Calculated properties

crystal  symmetry  system  theory  remark  quadrupole coupling eQVzz/h of ²⁷Al [MHz]  net spin on the atom (in its Voronoi cell) [electrons]
α-Al2O3  R-3c  Ge on Al's site next to a vacancy of Al, charge +1, spin 3/2, about C3 symmetry, nucleus: Al with 6 O at 1.85 to 1.97 Å, 4.0 Å from the atom with the most spin, mean of 3 alike  PBEsol on HSE06 geometries  a state with opposed spins is lower; the ground state is unsure  2.90  0.007
wurtzite AlN  -  As-on-N substitution, charge +1, spin 1/2, about C3v symmetry, nucleus: Al with 4 N at 1.90 to 1.91 Å, 3.13 Å from the atom with the most spin  DD-PBE0 on HSE06 geometries  -  1.11  0.004